Relaxed structures from a DFT study of these cases:
- a Si dangling bond (backed by three Si, a centre of the Pb family) with added F near the interface of HfO2/SiO2 on Si(110)
- a Si dangling bond (backed by three Si, a centre of the Pb family) near the interface of HfO2/SiO2 on Si(110)

They can include metastable forms and reference structures, such as a clean host or a free molecule. Learned potentials proposed many of the starting structures, and made any amorphous part.

A periodic cell (FH4Hf34O130Si122, net moment 1 μB), relaxed in r2SCAN:
291
Lattice="10.8885 0 0 0 11.549 0 -0.6497 0.8591 35.8661" pbc="T T T"
Si 2.39 5.857 0.149
Si 8.008 5.994 0.248
Si 6.7 7.972 0.235
Si 2.531 9.866 0.234
Si 6.744 3.958 0.318
Si 1.168 7.912 0.303
Si 7.894 10.032 0.317
Si 2.573 2.135 0.445
Si 1.215 0.229 0.536
Si 6.486 0.372 0.501
Si 8.091 2.046 0.48
Si 1.095 3.942 0.506
Si 3.912 5.968 2.057
Si 5.337 4.072 2.245
Si 9.324 5.976 2.247
Si 5.295 7.909 2.159
Si 3.871 9.801 2.206
Si 9.319 9.853 2.248
Si 10.71 7.913 2.265
Si 5.166 0.203 2.378
Si 10.756 0.17 2.43
Si 9.423 2.098 2.377
Si 3.916 2.181 2.357
Si 10.687 4.052 2.416
Si 2.579 5.992 4.088
Si 6.615 7.897 4.133
Si 6.627 0.188 4.216
Si 7.971 2.119 4.213
Si 6.647 4.073 4.196
Si 8.001 5.993 4.188
Si 1.171 7.893 4.192
Si 2.552 9.79 4.18
Si 7.987 9.809 4.192
Si 1.229 0.185 4.293
Si 2.529 2.158 4.255
Si 1.193 4.098 4.282
Si 5.262 0.188 6.122
Si 3.923 2.139 6.149
Si 9.32 2.141 6.147
Si 5.268 4.071 6.106
Si 3.907 5.995 6.065
Si 9.355 5.994 6.12
Si 5.29 7.887 6.074
Si 10.734 7.896 6.143
Si 3.928 9.803 6.104
Si 9.354 9.816 6.13
Si 10.708 0.196 6.154
Si 10.72 4.076 6.2
Si 6.596 4.069 8.044
Si 2.594 5.974 8.048
Si 7.996 5.971 8.04
Si 6.613 7.888 8.018
Si 1.222 11.724 8.043
Si 2.573 2.132 8.074
Si 7.908 2.124 8.073
Si 1.236 7.91 8.052
Si 2.596 9.816 8.054
Si 7.973 9.809 8.058
Si 6.588 11.738 8.055
Si 1.211 4.086 8.152
F 10.571 2.2 8.313
Si 9.524 2.149 9.835
Si 9.41 6.027 9.926
Si -0.177 11.631 9.919
Si 3.897 2.142 10.022
Si 5.31 4.033 10.015
Si 3.915 5.944 10.03
Si -0.121 7.914 9.97
Si 5.258 7.885 9.954
Si 3.911 9.826 10.035
Si 9.332 9.783 9.994
Si 5.27 11.747 9.995
Si -0.135 4.143 10.147
Si 2.363 2.17 11.845
Si 6.889 4.007 11.793
Si 8.091 6.001 11.822
Si 6.695 7.881 11.792
Si 1.128 11.722 11.785
Si 8.2 2.046 11.926
Si 1.246 7.875 11.894
Si 6.705 11.798 11.854
Si 2.567 5.943 12.006
Si 2.541 9.834 11.989
Si 8.033 9.814 11.964
Si 1.044 4.094 12.187
Si 5.4 4.075 13.525
Si 5.179 0.438 13.604
Si 3.835 2.336 13.591
Si 5.394 7.995 13.701
Si -0.123 11.726 13.729
Si 4.085 6.004 13.815
Si 9.29 5.998 13.826
Si -0.064 7.784 13.809
Si 4.115 9.93 13.77
Si 9.499 9.695 13.863
Si 9.201 1.903 14.11
Si 10.455 3.986 14.179
O 1.245 11.865 14.699
H 5.843 0.745 14.876
H 8.298 6.212 14.918
O 6.378 8.325 14.972
O 3.303 2.761 15.131
O 5.647 3.941 15.198
O 0.857 7.81 15.206
O 3.519 5.453 15.294
O 8.772 9.335 15.31
O 8.243 1.479 15.417
O 3.886 9.727 15.4
O 0.266 4.226 15.684
Si 4.122 4.01 15.849
Si 7.285 9.231 15.949
O 6.844 10.789 16.105
Si 1.254 11.542 16.27
O 0.435 10.154 16.417
Si 7.613 0.582 16.634
Si 0.938 8.625 16.593
Si 3.459 9.927 16.924
O 0.492 1.156 17.028
O 2.7 11.362 16.96
Si -0.123 4.506 17.217
O 2.436 8.688 17.209
O 4.062 3.907 17.439
O 9.415 5.401 17.362
O 7.195 8.5 17.37
O 6.527 1.409 17.537
O -0.032 8.012 17.702
O 8.782 11.64 17.651
O 1.072 5.254 18.018
O 10.409 3.177 18.061
O 4.546 9.941 18.124
Si 0.47 1.936 18.419
O 7.057 5.889 18.646
Si 8.648 5.765 18.716
O 1.934 2.32 19.016
Si 6.514 1.801 19.119
O 8.989 7.338 19.177
Hf 6.856 7.941 19.199
O 7.312 3.165 19.348
Si 10.49 8.005 19.255
Hf 3.654 3.718 19.356
Hf 9.121 11.135 19.509
Si 1.259 5.548 19.625
O -0.113 1.019 19.658
O 4.776 7.91 19.671
Si 4.234 9.489 19.674
O 5.005 2.059 19.759
O 2.846 5.586 19.857
O 7.719 9.624 19.905
O 7.259 0.613 19.986
O 0.592 6.986 20.017
O 10.388 9.45 19.98
O 9.004 4.991 20.096
O 2.735 9.809 20.131
O 0.587 4.366 20.495
O 5.028 4.781 20.504
Hf 7.004 4.553 20.731
O 5.233 10.119 20.775
O 6.707 6.723 21.02
Hf 1.614 1.474 21.08
O 3 2.967 21.146
Hf 4.489 6.64 21.422
O 9.039 11.296 21.547
Hf 6.918 10.769 21.631
O 3.18 12.038 21.794
Hf 10.1 4.664 21.935
Hf 4.592 2.113 21.99
O 3.089 7.969 22.02
O 0.728 11.208 21.999
O 6.394 3.063 22.064
O 9.548 7.448 22.096
Hf 2.49 10.004 22.144
Hf 9.997 9.436 22.243
O 8.077 5.027 22.537
O 7.804 9.215 22.622
O 5.657 12.017 22.635
O 9.447 2.877 22.691
O 1.017 2.175 22.831
O 3.401 5.577 22.801
Hf 7.738 7.127 22.821
O 0.521 5.552 23.005
O 0.949 8.787 22.952
O 5.607 7.406 23.106
Hf 10.141 0.884 23.233
Hf 1.784 6.985 23.459
O 3.758 2.895 23.732
Hf 7.581 2.914 23.753
O 3.782 10.026 23.762
O 8.229 0.974 23.884
O 9.805 10.499 23.904
O 5.981 4.687 24.449
Hf 4.015 4.838 24.539
Hf 4.88 8.499 24.623
O 6.285 10.134 24.625
Hf 4.964 11.685 24.582
Hf 1.905 2.304 24.747
O 6.051 1.88 24.798
O 8.339 6.726 24.757
O 3.333 7.129 24.838
O 0.183 1.162 25.014
O 3.123 0.774 25.259
O 2.078 4.285 25.273
O 0.687 6.819 25.365
Hf 8.274 10.546 25.403
O 7.961 3.523 25.651
Hf 7.15 5.45 26.018
O 5.867 7.09 26
O 9.704 9.217 26.003
Hf 9.796 7.34 26.125
O 8.869 12.038 26.481
O 4.51 9.245 26.601
O 5.262 11.813 26.64
Hf 6.447 2.346 26.743
O 3.891 5.421 26.65
Hf 1.746 5.684 26.808
O 1.595 2.057 26.888
Hf -0.111 12.077 27.049
O 7.367 9.842 27.07
O 4.398 2.573 27.178
O 8.574 6.146 27.338
Hf 3.251 0.802 27.414
O 6.233 4.278 27.408
O 1.736 10.846 27.374
Hf 4.46 7.346 27.461
O 0.137 4.673 27.565
O 2.447 7.555 27.607
Hf 5.728 10.213 27.925
O -0.123 7.416 27.989
Hf 1.118 9.048 28.259
Hf 4.393 4.184 28.416
O 6.801 1.641 28.524
O -0.437 1.761 28.488
O 2.453 4.564 28.478
O -0.512 10.456 28.457
Hf 1.033 3.049 28.703
O 5.354 8.507 28.941
Hf 9.768 5.676 28.981
O 4.9 6.063 29.027
O 4.292 11.444 29.019
O 2.631 1.841 29.265
O 8.247 4.629 29.732
O 8.025 11.293 29.653
Si 9.492 10.632 29.814
Si 7.301 1.16 29.971
O 0.187 4.342 30.131
O 1.732 8.983 30.07
O 4.691 3.296 30.3
O 9.185 9.156 30.293
Hf 4.101 1.146 30.595
O 8.338 2.195 30.624
Hf 5.351 7.216 30.637
O 9.748 6.739 30.653
O 6.026 0.913 30.926
O -0.481 11.462 30.852
O 7.22 7.519 31.041
Si 8.166 3.744 31.075
Si 8.778 7.898 31.195
O 3.986 8.403 31.371
Si 2.39 8.484 31.482
O 0.42 2.301 31.618
Si 0.047 3.887 31.7
Si 5.185 4.042 31.705
O 4.816 5.589 31.708
O 6.782 3.898 31.887
O 1.795 7.026 31.869
Si -0.233 0.882 32.105
O 9.387 4.076 32.114
O 3.276 11.76 32.108
O 1.102 4.649 32.656
O 8.994 8.359 32.732
O 1.979 9.491 32.667
O 4.407 3.082 32.786
O 9.268 1.099 32.901
Si 1.286 6.195 33.149
Si 2.265 11.013 33.127
O 0.842 11.77 33.097
O -0.182 6.636 33.633
Si 9.577 7.689 34.06
Si 4.338 3.046 34.418
O 2.272 6.417 34.44
Si 8.947 1.152 34.475
O 2.743 10.941 34.687
O 8.114 2.49 34.874
O 2.795 3.06 34.899
O 5.101 4.4 34.914
O 8.416 6.887 34.851
H 5.144 8.805 34.912
O 8.175 11.327 34.88
O 5.021 1.679 34.976
O 10.245 8.841 34.982
O -0.525 1.277 35.206
H -0.499 4.625 35.233

A periodic cell (FH4Hf34O130Si122, net moment 1 μB), relaxed in r2SCAN:
291
Lattice="10.8885 0 0 0 11.549 0 -0.6497 0.8591 35.8661" pbc="T T T"
Si 2.396 5.854 0.146
Si 8.019 5.996 0.246
Si 6.712 7.973 0.23
Si 2.538 9.868 0.229
Si 6.754 3.96 0.318
Si 1.178 7.912 0.297
Si 7.907 10.033 0.317
Si 2.583 2.138 0.447
Si 1.221 0.234 0.523
Si 6.497 0.373 0.502
Si 8.1 2.049 0.486
Si 1.099 3.943 0.506
Si 3.918 5.968 2.053
Si 5.301 7.905 2.148
Si 5.347 4.075 2.243
Si 9.334 5.985 2.246
Si 3.884 9.799 2.197
Si 9.33 9.85 2.247
Si 10.728 7.914 2.264
Si 5.175 0.203 2.378
Si 10.761 0.173 2.411
Si 9.427 2.103 2.389
Si 3.927 2.183 2.358
Si 10.693 4.055 2.418
Si 2.596 5.988 4.093
Si 6.598 7.902 4.134
Si 6.638 0.188 4.215
Si 7.969 2.129 4.224
Si 6.658 4.093 4.192
Si 8.009 6.008 4.187
Si 1.188 7.893 4.194
Si 2.578 9.786 4.176
Si 7.983 9.801 4.179
Si 1.254 0.175 4.255
Si 2.545 2.158 4.258
Si 1.207 4.098 4.279
Si 5.293 0.191 6.13
Si 9.357 2.124 6.134
Si 3.978 2.152 6.128
Si 5.305 4.084 6.112
Si 3.912 6 6.083
Si 9.365 5.991 6.116
Si 5.274 7.907 6.086
Si 10.746 7.886 6.141
Si 3.904 9.839 6.139
Si 9.341 9.782 6.113
Si 10.7 11.684 6.071
Si 10.731 4.074 6.195
Si 1.071 0.433 8.03
Si 8.003 5.978 8.036
Si 6.611 7.896 8.019
Si 6.629 0.208 8.064
F 0.02 1.963 8.059
Si 8.005 2.12 8.096
Si 2.686 2.174 8.069
Si 1.244 4.09 8.128
Si 6.641 4.054 8.055
Si 2.582 6.013 8.059
Si 1.237 7.968 8.055
Si 7.982 9.808 8.059
Si 2.517 9.935 8.06
Si 9.421 5.987 9.916
Si 5.246 7.906 9.946
Si 10.673 11.645 9.95
Si 3.937 2.158 10.043
Si 5.33 4.053 10.016
Si 3.917 5.958 10.027
Si -0.127 7.898 9.968
Si 9.325 9.768 10.004
Si 3.885 9.856 10.012
Si 5.285 11.751 9.993
Si 9.398 2.102 10.05
Si -0.148 4.058 10.08
Si 2.367 2.169 11.841
Si 6.857 4.048 11.828
Si 8.098 6.013 11.814
Si 6.682 7.885 11.792
Si 1.13 11.721 11.79
Si 1.246 7.875 11.885
Si 6.674 11.775 11.881
Si 8.103 2.07 12.014
Si 2.552 5.942 11.994
Si 2.539 9.837 11.986
Si 8.025 9.812 11.975
Si 1.031 4.08 12.142
Si 5.363 4.103 13.544
Si 5.15 0.441 13.628
Si 3.82 2.345 13.601
Si 5.38 7.998 13.702
Si -0.12 11.72 13.736
Si 4.052 6.013 13.823
Si 9.292 6.007 13.821
Si -0.057 7.787 13.806
Si 4.104 9.925 13.775
Si 9.5 9.691 13.868
Si 9.219 1.905 14.136
Si 10.456 3.995 14.169
O 1.246 11.865 14.707
H 5.841 0.742 14.886
H 8.301 6.22 14.914
O 6.372 8.32 14.972
O 3.272 2.777 15.134
O 5.616 3.957 15.215
O 0.863 7.809 15.205
O 3.482 5.471 15.307
O 8.77 9.326 15.312
O 8.242 1.482 15.425
O 3.865 9.713 15.404
O 0.268 4.238 15.674
Si 4.088 4.027 15.856
Si 7.282 9.224 15.948
O 6.844 10.785 16.102
Si 1.254 11.538 16.277
O 0.434 10.15 16.416
Si 7.608 0.577 16.638
Si 0.935 8.62 16.595
Si 3.452 9.919 16.931
O 0.487 1.149 17.035
O 2.697 11.357 16.97
Si -0.121 4.511 17.209
O 2.428 8.683 17.225
O 4.033 3.914 17.446
O 9.414 5.401 17.359
O 7.19 8.495 17.37
O 6.521 1.402 17.539
O -0.044 8.009 17.697
O 8.779 11.636 17.652
O 1.072 5.259 18.015
O 10.412 3.18 18.05
O 4.544 9.934 18.126
Si 0.466 1.937 18.42
O 7.055 5.885 18.645
Si 8.646 5.761 18.714
O 1.93 2.316 19.021
Si 6.509 1.797 19.121
O 8.984 7.334 19.178
Hf 6.853 7.936 19.198
O 7.308 3.161 19.346
Si 10.484 8.004 19.252
Hf 3.648 3.717 19.363
Hf 9.118 11.133 19.511
Si 1.257 5.551 19.622
O -0.121 1.023 19.661
O 4.773 7.905 19.673
Si 4.231 9.483 19.676
O 5 2.056 19.76
O 2.843 5.587 19.861
O 7.714 9.62 19.905
O 7.254 0.609 19.988
O 0.591 6.989 20.013
O 10.383 9.448 19.978
O 9.002 4.986 20.093
O 2.732 9.805 20.133
O 0.584 4.369 20.49
O 5.026 4.778 20.506
Hf 7.002 4.549 20.73
O 5.23 10.113 20.779
O 6.705 6.718 21.02
Hf 1.612 1.469 21.081
O 2.995 2.963 21.151
Hf 4.487 6.636 21.423
O 9.037 11.292 21.548
Hf 6.915 10.764 21.631
O 3.179 12.034 21.796
Hf 10.099 4.662 21.932
Hf 4.591 2.109 21.991
O 3.088 7.965 22.022
O 0.726 11.204 21.997
O 6.393 3.059 22.062
O 9.547 7.443 22.094
Hf 2.489 10 22.145
Hf 9.996 9.432 22.242
O 8.077 5.023 22.536
O 7.804 9.21 22.622
O 5.656 12.014 22.634
O 9.446 2.874 22.688
O 1.015 2.171 22.831
O 3.4 5.574 22.803
Hf 7.737 7.123 22.82
O 0.52 5.548 23.004
O 0.948 8.783 22.952
O 5.607 7.403 23.106
Hf 10.14 0.881 23.232
Hf 1.784 6.981 23.459
O 3.757 2.892 23.734
Hf 7.581 2.912 23.752
O 3.782 10.022 23.763
O 8.229 0.972 23.886
O 9.804 10.495 23.902
O 5.981 4.685 24.447
Hf 4.015 4.834 24.54
Hf 4.879 8.495 24.623
O 6.285 10.131 24.622
Hf 4.965 11.681 24.581
Hf 1.905 2.3 24.747
O 6.05 1.879 24.796
O 8.34 6.724 24.756
O 3.333 7.126 24.839
O 0.183 1.157 25.013
O 3.123 0.77 25.259
O 2.077 4.282 25.273
O 0.687 6.815 25.364
Hf 8.275 10.543 25.402
O 7.962 3.52 25.649
Hf 7.151 5.448 26.017
O 5.867 7.087 25.999
O 9.708 9.216 26.002
Hf 9.797 7.338 26.125
O 8.869 12.034 26.482
O 4.512 9.242 26.602
O 5.266 11.81 26.639
Hf 6.447 2.344 26.74
O 3.891 5.418 26.65
Hf 1.746 5.681 26.808
O 1.596 2.053 26.887
Hf -0.111 12.072 27.047
O 7.369 9.834 27.066
O 4.398 2.57 27.175
O 8.575 6.144 27.337
Hf 3.252 0.798 27.412
O 6.232 4.276 27.406
O 1.737 10.842 27.374
Hf 4.462 7.343 27.461
O 0.138 4.668 27.564
O 2.449 7.552 27.607
Hf 5.732 10.209 27.925
O -0.121 7.411 27.987
Hf 1.119 9.044 28.259
Hf 4.393 4.18 28.415
O 6.799 1.644 28.524
O -0.435 1.756 28.487
O 2.454 4.561 28.477
O -0.513 10.45 28.453
Hf 1.034 3.045 28.7
O 5.36 8.502 28.94
Hf 9.77 5.672 28.979
O 4.9 6.058 29.027
O 4.294 11.44 29.017
O 2.633 1.838 29.261
O 8.02 11.289 29.643
O 8.249 4.626 29.731
Si 9.487 10.627 29.807
Si 7.301 1.158 29.968
O 0.189 4.338 30.129
O 1.732 8.979 30.07
O 4.691 3.293 30.299
O 9.178 9.151 30.285
Hf 4.103 1.143 30.592
O 8.34 2.191 30.62
Hf 5.354 7.211 30.636
O 9.751 6.737 30.651
O -0.489 11.457 30.846
O 6.028 0.911 30.925
O 7.222 7.512 31.046
Si 8.169 3.74 31.072
Si 8.781 7.894 31.193
O 3.989 8.399 31.367
Si 2.394 8.478 31.48
O 0.421 2.295 31.614
Si 0.05 3.882 31.697
Si 5.188 4.039 31.704
O 4.818 5.585 31.708
O 6.785 3.894 31.884
O 1.802 7.019 31.866
Si -0.236 0.877 32.098
O 9.389 4.071 32.112
O 3.275 11.756 32.102
O 1.105 4.642 32.654
O 9.003 8.359 32.728
O 1.985 9.482 32.668
O 4.412 3.079 32.788
O 9.265 1.099 32.894
Si 1.292 6.189 33.146
Si 2.265 11.008 33.12
O 0.839 11.758 33.086
O -0.175 6.633 33.63
Si 9.585 7.688 34.056
Si 4.348 3.047 34.42
O 2.278 6.411 34.437
Si 8.959 1.159 34.471
O 2.746 10.945 34.68
O 8.424 6.886 34.847
O 8.126 2.494 34.88
O 2.806 3.064 34.902
O 5.113 4.401 34.912
H 5.157 8.807 34.906
O 8.194 11.332 34.886
O 5.03 1.68 34.978
O 10.253 8.84 34.979
O -0.503 1.294 35.181
H -0.493 4.621 35.232

A periodic cell (FH4Hf34O130Si122, net moment 1 μB), relaxed in r2SCAN:
291
Lattice="10.8885 0 0 0 11.549 0 -0.6497 0.8591 35.8661" pbc="T T T"
Si 2.409 5.85 0.155
Si 6.722 7.968 0.237
Si 2.554 9.864 0.237
Si 6.768 3.956 0.323
Si 8.03 5.992 0.252
Si 1.19 7.908 0.306
Si 7.916 10.03 0.322
Si 1.235 0.226 0.535
Si 6.507 0.369 0.51
Si 8.11 2.043 0.497
Si 2.595 2.132 0.453
Si 1.115 3.938 0.519
Si 3.934 5.961 2.062
Si 5.318 7.902 2.161
Si 3.902 9.796 2.206
Si 5.366 4.069 2.251
Si 9.345 5.974 2.252
Si 10.731 7.91 2.268
Si 9.334 9.847 2.255
Si 5.195 0.203 2.393
Si 10.772 0.164 2.423
Si 9.44 2.093 2.399
Si 3.947 2.181 2.358
Si 10.701 4.048 2.427
Si 2.592 5.981 4.091
Si 6.627 7.886 4.141
Si 6.652 0.185 4.242
Si 7.996 2.123 4.246
Si 2.555 2.156 4.247
Si 6.669 4.076 4.208
Si 8.022 5.992 4.194
Si 1.193 7.89 4.196
Si 2.579 9.787 4.175
Si 8.005 9.799 4.202
Si 1.264 0.183 4.269
Si 1.212 4.086 4.29
Si 5.282 0.196 6.147
Si 10.765 0.195 6.136
Si 3.945 2.146 6.141
Si 5.291 4.071 6.116
Si 3.902 5.978 6.077
Si 9.365 5.992 6.134
Si 5.286 7.872 6.073
Si 10.743 7.895 6.139
Si 3.951 9.802 6.105
Si 9.366 9.812 6.137
Si 9.375 2.143 6.167
Si 10.728 4.071 6.207
Si 1.31 0.193 8.017
Si 7.985 5.979 8.04
Si 6.598 7.883 8.015
Si 6.622 0.208 8.075
Si 2.605 2.143 8.07
Si 7.999 2.154 8.121
Si 1.204 4.049 8.143
Si 6.623 4.065 8.055
Si 2.572 5.965 8.063
Si 1.224 7.914 8.061
Si 2.625 9.806 8.053
Si 7.969 9.781 8.082
F 9.472 0.226 8.268
Si 10.572 11.709 9.7
Si 9.4 5.999 9.918
Si 3.892 2.149 10.04
Si 5.304 4.038 10.008
Si 3.903 5.941 10.037
Si -0.13 7.886 9.988
Si 5.249 7.878 9.952
Si 9.334 9.742 10.045
Si 3.913 9.827 10.043
Si 5.263 11.757 9.988
Si 9.386 2.205 10.096
Si -0.147 4.093 10.104
Si 1.033 11.746 11.672
Si 2.33 2.145 11.84
Si 6.832 4.044 11.821
Si 8.09 6 11.825
Si 6.681 7.874 11.795
Si 1.241 7.873 11.895
Si 6.668 11.776 11.872
Si 8.09 2.078 12.035
Si 2.553 5.946 12.008
Si 8.018 9.804 11.992
Si 2.485 9.867 11.953
Si 1.041 4.088 12.158
Si 5.345 4.098 13.541
Si 5.136 0.442 13.615
Si 3.795 2.345 13.596
Si 5.363 8.002 13.693
Si 4.064 9.937 13.749
Si -0.132 11.722 13.69
Si 4.045 6.017 13.835
Si 9.283 6.002 13.831
Si -0.073 7.789 13.807
Si 9.486 9.695 13.875
Si 9.217 1.906 14.141
Si 10.453 3.995 14.174
O 1.235 11.868 14.663
H 5.8 0.734 14.891
H 8.287 6.215 14.92
O 6.354 8.356 14.952
O 3.255 2.772 15.133
O 5.603 3.944 15.21
O 0.85 7.809 15.204
O 3.476 5.465 15.314
O 8.764 9.333 15.326
O 8.235 1.493 15.427
O 3.853 9.705 15.381
O 0.27 4.238 15.676
Si 4.077 4.017 15.857
Si 7.269 9.237 15.945
O 6.837 10.798 16.105
Si 1.248 11.551 16.236
O 0.429 10.163 16.391
Si 7.604 0.588 16.64
Si 0.924 8.634 16.585
Si 3.443 9.928 16.909
O 2.696 11.37 16.925
O 0.496 1.165 17.006
Si -0.12 4.511 17.211
O 2.416 8.697 17.214
O 4.028 3.905 17.445
O 9.414 5.4 17.36
O 7.164 8.496 17.36
O 6.517 1.412 17.54
O 8.778 11.647 17.649
O -0.054 8.03 17.693
O 1.073 5.263 18.013
O 10.417 3.179 18.051
O 4.528 9.945 18.111
Si 0.473 1.932 18.405
O 7.053 5.888 18.641
Si 8.643 5.764 18.713
O 1.932 2.313 19.016
Si 6.507 1.804 19.122
O 8.981 7.339 19.172
Hf 6.848 7.94 19.193
Si 10.48 8.012 19.248
O 7.307 3.168 19.347
Hf 3.645 3.719 19.365
Hf 9.118 11.138 19.507
O -0.113 1.013 19.643
Si 1.256 5.558 19.62
O 4.769 7.913 19.665
Si 4.225 9.492 19.662
O 4.999 2.062 19.762
O 2.842 5.593 19.86
O 7.712 9.626 19.892
O 7.255 0.616 19.985
O 0.588 6.996 20.005
O 10.379 9.453 19.979
O 8.999 4.992 20.093
O 2.728 9.81 20.129
O 0.583 4.376 20.488
O 5.024 4.782 20.505
Hf 6.999 4.554 20.731
O 5.227 10.126 20.76
O 6.701 6.723 21.017
Hf 1.61 1.468 21.077
O 2.992 2.964 21.15
Hf 4.484 6.641 21.418
O 9.034 11.298 21.544
Hf 6.911 10.767 21.62
O 3.177 12.035 21.793
Hf 10.097 4.669 21.931
Hf 4.589 2.111 21.991
O 3.085 7.969 22.018
O 0.723 11.206 21.994
O 6.391 3.063 22.062
O 9.546 7.445 22.093
Hf 2.488 10.002 22.143
Hf 9.994 9.435 22.239
O 8.074 5.028 22.536
O 7.799 9.213 22.609
O 5.656 12.015 22.632
O 9.447 2.88 22.685
O 1.015 2.17 22.83
O 3.401 5.579 22.801
Hf 7.734 7.128 22.818
O 0.521 5.552 23.003
O 0.946 8.786 22.951
O 5.604 7.408 23.104
Hf 10.139 0.885 23.233
Hf 1.783 6.985 23.459
O 3.757 2.895 23.732
Hf 7.581 2.918 23.75
O 3.784 10.024 23.76
O 8.232 0.981 23.891
O 9.798 10.497 23.899
O 5.981 4.689 24.447
Hf 4.015 4.838 24.539
Hf 4.88 8.498 24.624
O 6.288 10.132 24.625
Hf 4.97 11.683 24.582
Hf 1.906 2.301 24.747
O 6.049 1.883 24.795
O 8.339 6.733 24.756
O 3.333 7.129 24.837
O 0.186 1.155 25.013
O 3.128 0.772 25.259
O 2.078 4.283 25.273
O 0.687 6.817 25.364
Hf 8.278 10.545 25.407
O 7.962 3.525 25.648
Hf 7.153 5.452 26.017
O 5.867 7.089 26
O 9.715 9.223 26.004
Hf 9.799 7.344 26.125
O 8.872 12.036 26.486
O 4.513 9.244 26.604
O 5.272 11.813 26.639
Hf 6.449 2.348 26.74
O 3.892 5.42 26.65
Hf 1.747 5.682 26.808
O 1.598 2.053 26.887
Hf -0.107 12.072 27.05
O 7.372 9.831 27.068
O 4.401 2.572 27.177
O 8.578 6.146 27.336
Hf 3.256 0.8 27.413
O 6.233 4.28 27.405
O 1.741 10.843 27.377
Hf 4.463 7.343 27.463
O 0.14 4.668 27.565
O 2.451 7.553 27.608
Hf 5.734 10.208 27.926
O -0.118 7.413 27.987
Hf 1.123 9.045 28.261
Hf 4.396 4.181 28.417
O 6.806 1.655 28.525
O -0.431 1.756 28.489
O 2.457 4.562 28.478
O -0.508 10.45 28.458
Hf 1.037 3.046 28.703
O 5.364 8.502 28.942
Hf 9.773 5.675 28.98
O 4.902 6.059 29.029
O 4.298 11.441 29.017
O 2.638 1.839 29.262
O 8.026 11.295 29.639
O 8.254 4.627 29.733
Si 9.49 10.629 29.811
Si 7.307 1.163 29.967
O 0.193 4.342 30.13
O 1.735 8.976 30.073
O 4.694 3.295 30.303
O 9.173 9.156 30.291
Hf 4.108 1.143 30.593
O 8.346 2.193 30.625
Hf 5.358 7.211 30.639
O 9.755 6.741 30.65
O 6.034 0.913 30.924
O -0.486 11.458 30.852
Si 8.175 3.742 31.075
O 7.226 7.512 31.054
Si 8.784 7.895 31.198
O 3.994 8.401 31.368
Si 2.398 8.478 31.483
O 0.426 2.297 31.61
Si 0.056 3.884 31.698
Si 5.194 4.039 31.708
O 4.822 5.585 31.712
O 6.791 3.897 31.886
O 1.81 7.018 31.872
Si -0.228 0.879 32.101
O 9.396 4.074 32.114
O 3.286 11.754 32.105
O 1.114 4.64 32.656
O 9.013 8.357 32.733
O 1.989 9.484 32.67
O 4.423 3.078 32.794
O 9.277 1.103 32.903
Si 2.274 11.008 33.124
O 0.851 11.763 33.086
Si 1.301 6.186 33.152
O -0.167 6.628 33.634
Si 9.597 7.687 34.062
Si 4.357 3.043 34.426
O 2.286 6.406 34.444
Si 8.973 1.153 34.481
O 2.754 10.942 34.682
O 8.145 2.491 34.895
O 2.813 3.059 34.905
O 5.122 4.396 34.921
O 8.437 6.886 34.855
H 5.165 8.801 34.915
O 8.204 11.328 34.89
O 5.038 1.677 34.987
O -0.618 8.837 34.982
O -0.488 1.279 35.191
H -0.481 4.62 35.248
